First-principles data

GGA-PBEsol run on MoRuSi (F-43m) finished: volume per atom = 16 Å3/atom
SCAN run on ordered Ba0.5Sr0.5Hf0.5Zr0.5O3 (P2/m, #10), under 4 GPa pressure finished: volume per atom = 14 Å3/atom
MACE-MPA-0 (machine-learned potential) run on Ta3Al5 (Pmmm, #47) finished: volume per atom = 16 Å3/atom
GGA-PBE run on ordered Ta0.5Nb0.5N (P-62m, #189) finished: volume per atom = 11 Å3/atom